Calculated properties

formula  space group  functional  formation energy [eV per atom]
C2Ga2N4O  Cmc2_1  r2SCAN+rVV10  -0.38